First-principles data

Calculations on Sc2SiI2 in R-3m, No. 166 with mBJ yield a theoretical TB-mBJ direct–fundamental bandgap difference ΔE_g of 0.61 eV.
Calculations on BiDyBa2O6 in Fm-3m, No. 225 with mBJ (remark: 4f levels left out) yield a theoretical TB-mBJ direct–fundamental bandgap difference ΔE_g of 0.03 eV.